monoclinic HfO2 [P21/c], La on Hf's site next to Si on Hf's site by PBE0 => binding energy of the complex for La_Hf (q = 0) + Si_Hf (q = 0) ⇌ (La_Hf-Si_Hf) (q = 0) (positive if bound) 1.32 eV, binding energy of the complex for La_Hf (q = -1) + Si_Hf (q = 0) ⇌ (La_Hf-Si_Hf) (q = -1) (positive if bound) 0.82 eV